Simulation summary

compound  space group  theory  incompressibility [GPa]  experimental value
tetragonal Sc4TiN5  I4/mmm, #139  DFT-r2SCAN  226  -
HfPd7P2  I4/mmm  DFT-r2SCAN  181  -
tetragonal Nb5Ni4P4  I4/m, #87  DFT-r2SCAN  227  -
orthorhombic Sc2PtSi3  Fmmm, #69  DFT-r2SCAN  123  -
Y16Bi15CoO48  P1  DFT-r2SCAN  50  -
trigonal Mg4Mo2O9  P-3c1, #165  DFT-r2SCAN  165  -
orthorhombic FeNi5Al2  Cmmm, #65  DFT-r2SCAN  193  -
orthorhombic Mg13In3  Amm2, #38  DFT-r2SCAN  42  -
rhombohedral As2SeS2  R-3m, #166  r2SCAN+D4  39  -
ScInS3  I41/amd  DFT-r2SCAN  58  -
rhombohedral SnAsTe3  R3m, #160  DFT-r2SCAN  26  -
triclinic Bi4RhGe5O18  P1, #1  DFT-r2SCAN  55  -
monoclinic Sc2GeTe4  C2/m, #12  DFT-r2SCAN  37  -
rhombohedral Y2Co15Ga2  R-3m, #166  DFT-r2SCAN  161  -
orthorhombic Ca2Ga3  Cmcm, #63  DFT-r2SCAN  42  -
Heusler Ni2ZrGa  Fm-3m  DFT-PBEsol  170  -
La2MgAl7  P-4m2  r2SCAN+rVV10  70  -
monoclinic La6As5Te  C2/m, #12  r2SCAN+rVV10  70  -
cubic ZrCu4Ag  F-43m, #216  DFT-r2SCAN  152  -
tetragonal ScAsTe  P4/nmm, #129  r2SCAN+rVV10  76  -
tetragonal TbZn2Ga2  I4/mmm, #139  DFT-r2SCAN  89  -
rhombohedral KNbO3  R3m  DFT-r2SCAN  124  KNbO3 (orthorhombic, Amm2): bulk modulus = 143 GPa (300 K, isothermal, Murnaghan fit to 12 GPa, high-pressure X-ray diffraction)
Cu11Sb3  Amm2  DFT-r2SCAN  119  -
Mg2FeNb2O8  C2/c  DFT-r2SCAN  153  -
triclinic Fe7Ga(PO4)8  P1, #1  r2SCAN+U  8  -
tetragonal Cu2PS4  I-4, #82  DFT-r2SCAN  52  -
orthorhombic Mn2Pt5Ga  Pbam, #55  DFT-r2SCAN  206  -
orthorhombic ZrPdSi  Pnma, #62  DFT-r2SCAN  172  -
Au2TlBi2  C2/m  r2SCAN+rVV10  55  -
Hf3ZrO  Cm  r2SCAN+rVV10  142  -
rhombohedral Sr2RhZn  R3m, #160  DFT-r2SCAN  26  -
monoclinic Pb15CoS48  Cm, #8  r2SCAN+rVV10  18  -